Computed values

crystal & symmetry & system & method & remark & result \\
\hline
cubic Y$_2$O$_3$ & Ia$\bar{3}$ & defect pair of a Zr-for-Y substitution and a Si-for-Y substitution, minimum-energy configuration at every charge state & r²SCAN & the pair may not be bound; not checked against measurements & relaxation volume of the defect with charge +2, electron chemical potential at the VBM -18.7 Å3; defect relaxation volume in charge state +2 at E$_F$ = E$_{CBM}$ -10.0 Å3; min. slope of formation energy vs. (001) biaxial tensile strain across orientational variants of the defect, q = +2, E$_F$ = VBM 126 meV/%; maximum dE_f/dε over defect orientations for biaxial tensile strain in the (001) plane, q = +2, E$_F$ at the VBM 197 meV/%; strain sensitivity of the defect formation energy under [110] uniaxial tensile stress, signed minimum over orientations (q = +2, Fermi level at VBM) 20 meV/%; max ∂E$_{form}$/∂ε for [110] uniaxial stress, tension positive, maximum taken over orientations, charge state q = +2, ε$_F$ = VBM 93 meV/% \\
aqueous PAA/HF oxidation of the Si-H bond, with Si(SiH$_3$)$_2$(OH)-H as a cluster model of silicon & - & 3 additional explicit water molecules, 1 M preassociated etchant, stepwise oxidation & PBE0-D3(BJ)/SMD//B3LYP-D4 & this method missed its lab check & maximum Gibbs energy rise from the reactants or any minimum to a later transition state at 25 °C 88.5 kJ/mol; log10 of the Eyring rate constant per bond (s⁻¹) at 25 °C and 1 M preassociated etchant -2.7 \\
amorphous In-Ga-Zn oxide (In:Ga:Zn = 1:1:4) & - & O atom (bonded to 2 In, 1 Ga and 1 Zn; 2.96 Å from the defect) at an O vacancy holding two H (charge +2; as one H on metal and a hydroxyl; the missing O was bonded to 2 In and 2 Zn; nearest metals In at 1.9 Å, Zn at 2.1 Å, Zn at 2.2 Å, Ga at 3.1 Å and In at 3.2 Å) & LAK on r2SCAN geometries & such values missed their lab check; a learned potential made the glass & ¹⁷O quadrupole coupling constant (C_Q) -2.28 MHz \\
amorphous indium gallium zinc oxide with an atomic ratio of In:Ga:Zn = 3:2:1 & - & O atom (bonded to 2 In and 2 Ga; 2.73 Å from the defect) at an O vacancy holding two H (charge +2; as one H on metal and a hydroxyl; the missing O was bonded to 2 In, 1 Ga and 1 Zn; nearest metals Zn at 1.8 Å, Ga at 1.9 Å, In at 2.8 Å, In at 2.8 Å and In at 3.2 Å) & LAK on r2SCAN geometries & such values missed their lab check; a learned potential made the glass & ¹⁷O quadrupole coupling constant (C_Q) -2.44 MHz \\
adsorbed Ni(CH$_3$N(CH$_2$)CH$_2$CH$_2$N(CH$_3$)CH$_3$)Cl$_2$ on the aluminum-terminated (10$\bar{1}$1) surface of Ni$_2$Al$_3$ & - & - & r2SCAN+rVV10//rev-vdW-DF2 & the same calculation in rev-vdW-DF2 missed its lab check & formation energy referenced to solid Ni and gas-phase CH$_4$, NH$_3$, HCl and H$_2$ 0.81 eV \\
hydroxylated anatase TiO$_2$(001) surface with 4.7 terminal OH per square nanometre & - & etch step *Ti + *OH + HF(g) → *Ti-F + H2O(g) (HF turning OH into H2O), surface area of 1.28 nm² per cell & r2SCAN+rVV10 & - & length of the newly formed Ti-F bond in the product 1.79 Å \\
short-circuited Ru(0001)/Hf$_{0.5}$Zr$_{0.5}$O$_2$(111)/Ru(0001) capacitor with a polar Pca2_1 film & - & film of 6 cation layers, cation-ordered alloy, lattice-matched hcp Ru, sharp interfaces and one domain, cubic fluorite as the P = 0 reference, first metal plane of the top electrode made of Ta, P down, away from the top interface & RPBE on r2SCAN+rVV10 geometries & the same calculation in HSE06 missed its lab check; an electrode reconstructed & electron injection barrier at the electrode from which the polarization points away 1.11 eV; electron barrier Φ$_e$ at the interface with positive bound polarization charge 1.81 eV; depth of the valence-band maximum below the electrode Fermi level (P away from the interface) 3.01 eV; hole Schottky barrier height with polarization pointing toward the interface 2.31 eV \\
clean (100) facet of TiN & - & ordered monolayer of the alkyne C20H38 (R-C≡CH → RCC* + ½ H2, R = octadecyl), Γ = 4.48 molecules nm⁻², 2/cell & rev-vdW-DF2 & this kind of calculation missed its lab check; such tilts were far too large & average angle between the molecular tails and the surface normal 36.5 degrees \\
HfZrO4 & Pc & Al on Zr's site next to Al on Zr's site, polar orthorhombic phase, Hf and Zr in alternate (001) planes, charge -1, spin 1/2, about C1 symmetry, nucleus: Hf with 7 O at 2.06 to 2.33 Å, 3.48 Å from the atom with the most spin & PBEsol on HSE06 geometries & this charge is never the stable one; the isotropic part lacks core polarization & isotropic component of the ¹⁷⁷Hf hyperfine tensor -5.26 MHz; axial part (A∥ − A$_{iso}$)/2 of the ¹⁷⁷Hf hyperfine tensor 0.34 MHz \\
θ-Al$_2$O$_3$ & - & Ni diffusing interstitially, path: the lowest for long-range travel along one line, charge +2 & r²SCAN & a rival form or path lies close; the supercell may bias an open shell's anisotropy; not checked against measurements & strain derivative of the migration barrier for biaxial strain in the (001) plane (tensile positive) -153 meV/%; strain coefficient of the migration energy under uniaxial tension along [100] -29 meV/% \\
gaseous Rh(MeCp)(CO) & - & name: carbonyl(methylcyclopentadienyl)rhodium & binary-encounter-Bethe (BEB) theory on G0W0 levels//ωB97X-D3(BJ) & not checked against measurements; a ground state's spin is unsure & total electron impact ionisation cross-section at 50 eV 24.1 Å²; total electron impact ionisation cross-section at 70 eV 25.4 Å²; total electron impact ionisation cross-section at 100 eV 24.9 Å²; total electron impact ionisation cross-section at 200 eV 20.0 Å²; total electron impact ionisation cross-section at 500 eV 11.9 Å²; total electron impact ionisation cross-section at 1000 eV 7.23 Å² \\
reaction SiH$_3$N(CH$_3$)$_2$* → SiH$_2$N(CH$_3$)$_2$* + H* on Ru/Si-terminated CsCl-type RuSi(110) precovered with 12.3 F per nm² & - & in-plane cell area 0.97 nm² & harmonic transition-state theory on optB88-vdW//rev-vdW-DF2 & the same calculation in rev-vdW-DF2 missed its lab check on clean surfaces' barriers; the layer has a lower arrangement that the search missed; the surface itself rearranges; counts from the reactant's rearranged layer; may include a further rebuilding of the surface; any barrier to entering the layer is left out; may be too fast, as any rise to the separated fragments isn't counted & log10 of the reactive sticking coefficient at 300 °C, neglecting site blocking by the layer 0.0 \\
Co on Si's site near the interface of pseudomorphic Si0.75Ge0.25 on Si(001) & - & Si$_{0.75}$Ge$_{0.25}$ side of interface 1, depth 2.1 Å, 4 Si first neighbours & r²SCAN & one site in one model; one charge is only metastable & -1/-2 CTL relative to the Si$_{0.75}$Ge$_{0.25}$ VBM 0.63 eV \\
Si0.5Ge0.5(100)-(2×1), with one Cl on each dimer atom & - & etch step (*Ge)2(*SiCl)GeCl + Cl(g) → Ge-Cl-Si, with the radical bridging the two atoms whose bond has parted (Cl• breaking the Ge-Si dimer bond, from the Ge side), at a site where one Ge atom starts bonded to Cl at 2.16, Ge at 2.44, Ge at 2.45, Si at 2.47 Å, 1.22 nm² cell & RPBE//r2SCAN+rVV10 & not checked against measurements; one random arrangement of the alloy; without the halogen atom's spin-orbit coupling & binding energy of the reactant on the surface before reaction (negative if bound) -0.09 eV \\
bare (10$\bar{1}$0) face of AlN & - & C atom (bonded to O and 2 C, and to N of the surface) of intact adsorbed hexafluoroacetylacetone (enol), coverage 1.08 × 10¹⁴ cm⁻² & r2SCAN on r2SCAN+rVV10 geometries & at best metastable, as a reacted form is lower & Bader charge on C in the ground state 0.94 e; net Bader charge of the core-ionized carbon atom, core-hole charge included -0.17 e; screening electrons gained by the adsorbate with the core hole (Bader count, which overstates charge transfer) 0.60 \\
α-quartz SiO$_2$ & - & defect pair of a Sn-for-Si substitution and a Sn-for-Si substitution, charge -1, spin 1/2, about C1 symmetry, nucleus: O with 1 Si at 1.59 Å and 1 Sn at 1.95 Å, 3.04 Å from the atom with the most spin & DD-PBE0 on HSE06 geometries & a lower, rearranged state exists & a$_{iso}$(¹⁷O) -17.9 MHz; anisotropic part b of the ¹⁷O hyperfine interaction (A∥ = a$_{iso}$ + 2b) -1.78 MHz; ¹⁷O quadrupole coupling constant -5.01 MHz; local spin population from Voronoi analysis 0.011 electrons \\
amorphous indium gallium zinc oxide with an atomic ratio of In:Ga:Zn = 2:1:3 & - & O atom (bonded to 3 In at 2.05 to 2.14 Å), quenched structure 7, no defects & LAK on r2SCAN geometries & such values missed their lab check; a learned potential made the glass & ¹⁷O quadrupole coupling constant (C_Q) 3.24 MHz \\
monoclinic ZrO$_2$ & P2$_1$/c & defect pair of a Ta-for-Zr substitution and a Sr-for-Zr substitution, charge 0, spin 1/2, about C1 symmetry, nucleus: O with 1 O at 2.09 Å and 4 Zr at 2.22 to 2.47 Å, 2.09 Å from the atom with the most spin & r2SCAN on HSE06 geometries & this charge is never the stable one & ¹⁷O quadrupole coupling constant -6.32 MHz; local spin population from Voronoi analysis 0.424 electrons \\
(111) face of bare platinum & - & ordered monolayer of the carboxylic acid C12H24O2 (R-COOH → RCOO* + ½ H2, R = undecyl), Γ = 4.28 molecules nm⁻², 2/cell & rev-vdW-DF2 & - & number of gauche defects in the tails 0 per cell; mean count of surface attachment bonds 2 per molecule; mean molecule–substrate oxygen–platinum bond distance 2.12 Å \\
amorphous indium gallium zinc oxide with an atomic ratio of In:Ga:Zn = 1:2:1 & - & O atom (bonded to 1 In, 2 Ga and 1 Zn; to 1 In and 2 Ga without the defect; 3.97 Å from the defect) at an O vacancy holding two H (charge +2; as one H on metal and a hydroxyl; the missing O was bonded to 2 Ga and 1 Zn; nearest metals Ga at 1.7 Å, Zn at 2.1 Å, Ga at 2.9 Å, Ga at 3.1 Å and Zn at 3.3 Å) & r²SCAN & such values missed their lab check; a learned potential made the glass; includes a lasting rearrangement of the glass & ¹⁷O quadrupole coupling constant (C_Q) -3.95 MHz; EFG asymmetry parameter η 0.39 \\
aqueous-phase scission of the zinc–tellurium bond in Zn(OH)(H$_2$O)$_2$-TeH (a molecular model for ZnTe) by HBr & - & 1 M pre-complexed etchant, +3 explicit H2O, new metal-ligand bond forms first & PBE0-D3(BJ)/SMD//B3LYP-D4 & this method missed its lab check; includes the metal's uptake of water; the metal may hold too few waters & Gibbs free energy of the reactant complex relative to the separated reactants at 25 °C -61.0 kJ/mol; Gibbs energy of activation Δ‡G for TS1 measured from the isolated reactants (formation of the Zn-Br bond, 25 °C) -44.9 kJ/mol; ΔG(INT) relative to isolated reactants (bond unbroken, new metal-bound group other than H₂O, T = 25 °C) -78.4 kJ/mol; ΔG‡(TS2) with respect to the separated reactants for Zn–Te bond scission at 25 °C -23.4 kJ/mol; ΔG$_{PC}$ relative to isolated reactants (T = 25 °C) -29.1 kJ/mol \\
4H-SiC & - & defect pair of a C vacancy and a B-for-C substitution, on two quasi-cubic C lattice sites, total spin moment 1 μB in the 0 charge state and 0 μB in the -1 charge state & HISS + one-dimensional multiphonon theory with HSE06 coupling & from an extrapolated curve; other routes probably dominate; such values missed their lab check badly, and real capture can be far faster & hole capture cross section by direct multiphonon emission at 300 K for the defect in charge state -1 1e-20 cm² \\
bare Ru(0001) & - & ordered monolayer of the thiol C6H5F9S (R-SH → RS* + ½ H2, R = 1H,1H,2H,2H-perfluorohexyl), 2.65 molecules per nm², 1 per cell & BEEF-vdW on rev-vdW-DF2 geometries & not checked against measurements & monolayer formation energy per molecule from the uncoated substrate and the vapor (negative values favorable) -2.28 eV; work function of the bare surface 5.24 eV \\
loss of one F atom from adsorbed PF$_2$ to the Co/Si-terminated CoSi$_2$(110) surface, leaving PF* and F* & - & - & harmonic transition-state theory on optB88-vdW//rev-vdW-DF2 & the same calculation in rev-vdW-DF2 missed its lab check on barriers & log10 k$_f$(200 °C) in s⁻¹ 7.4; log10 k$_f$(300 °C) in s⁻¹ 8.4; log10 k$_f$(400 °C) in s⁻¹ 9.2; common logarithm of the rate constant of the back reaction in s⁻¹ per site, at 300 °C and unit coverages 2.4 \\
hydroxylated cubic bixbyite In$_2$O$_3$(111) (3.4 bridging OH/nm²) & - & surface O atom (bonded to Mo of the adsorbate; 3.5 Å above the adsorbate-free surface's top heavy atom) beside reacted MoF6 (split into F5MoO (with O from the slab, on In) and F (on In)), coverage 0.56 × 10¹⁴ cm⁻² & HSE06 ΔSCF on r2SCAN+rVV10 geometries & its lab check passed, but had no case like this; other products may be lower; less sure, as electrons probably drifted into a level that the hole pulls down & E$_B$(O 1s) (adsorbate-free surface E$_{vac}$ = 0, calibrated to one experimental line) 536.81 eV; oxygen 1s core-electron binding energy shift (ΔCEBE) from the same level in the substrate 2.98 eV \\
amorphous Ga2O3 & - & O atom (bonded to 3 Ga; 3.63 Å from the defect) (the lower in shift of 2 such) at an O vacancy (charge +2; the missing O was bonded to 3 Ga; nearest metals Ga at 1.7 Å, Ga at 2.1 Å, Ga at 2.8 Å, Ga at 3.1 Å and Ga at 3.6 Å) & r²SCAN & not checked against measurements; a learned potential made the glass; includes a lasting rearrangement of the glass; without the cell's charged background, about 0.2 eV higher per unit of positive charge; with the core hole its sign may differ & O 1s binding energy shift in the initial-state approximation, relative to the O mean in the pristine film 0.28 eV; initial-state ΔBE(O 1s) vs. the same atom without the defect 0.62 eV \\
the reaction Ni(CH3N(CH2)CH2CH(CH3)O)* → Ni* + CH3N(CH2)CH2CH(CH3)O* on Ni(111) & - & - & RPBE//rev-vdW-DF2 & this method puts whole depositions too far uphill & reaction energy with each species adsorbed separately 0.61 eV \\
reaction Hf(CH3)Cp2* → HfCp2* + CH3* on Si-terminated HfSi(210) (axes b < c < a) & - & - & optB88-vdW//rev-vdW-DF2 & this method puts whole depositions too far uphill & reaction energy with each species adsorbed separately 0.81 eV \\
O vacancy with added H and F near the interface of Al2O3 on GaN(0001) & - & depth 0.8 Å in a-Al$_2$O$_3$ from interface 1 with the Ga face (0001) of GaN & r²SCAN & one site in one model; this method missed its lab check & O-H bond length, charge state +2 0.978 Å; ω$_e$ of the O-H stretch, charge state +2 3518 cm-1; anharmonic O–H stretching frequency, charge state +2 3295 cm-1; harmonic O-D stretching-mode wavenumber in the +2 charge state 2561 cm-1; anharmonic O-deuterium stretching vibrational frequency in the +2 charge state 2443 cm-1 \\
amorphous indium gallium zinc oxide with an atomic ratio of In:Ga:Zn = 2:1:2 & - & Zn atom (bonded to 4 O; 2.64 Å from the defect) at an O vacancy holding two H (charge +2; as one H on metal and a hydroxyl; the missing O was bonded to 2 In and 1 Zn; nearest metals In at 1.8 Å, Zn at 2.5 Å, Zn at 2.7 Å, In at 2.8 Å and Zn at 3.2 Å) & LAK on r2SCAN geometries & such values missed their lab check; a learned potential made the glass; the structure isn't a minimum in HSE06; includes a lasting rearrangement of the glass & nuclear quadrupole coupling constant C_Q of ⁶⁷Zn -25.3 MHz \\
single In adatom on unpassivated W-terminated WC(0001) & - & - & rev-vdW-DF2 & the same calculation in r2SCAN+rVV10 missed its lab check on metal adatoms & adatom adsorption energy, E$_{ads}$ = E(slab+atom) − E(slab) − E(atom) -2.772 eV \\
gaseous AsH2(NMe2) & - & name: (dimethylamino)arsine & binary-encounter-Bethe (BEB) theory on G0W0 levels//ωB97X-D3(BJ) & not checked against measurements & Maxwell-averaged electron ionisation rate coefficient ⟨σv⟩ at T$_e$ = 2 eV 4.6e-16 m³/s; Maxwell-averaged electron ionisation rate coefficient ⟨σv⟩ at T$_e$ = 3 eV 3.3e-15 m³/s; Maxwell-averaged electron ionisation rate coefficient ⟨σv⟩ at T$_e$ = 5 eV 2e-14 m³/s; Maxwell-averaged electron ionisation rate coefficient ⟨σv⟩ at T$_e$ = 10 eV 9.9e-14 m³/s \\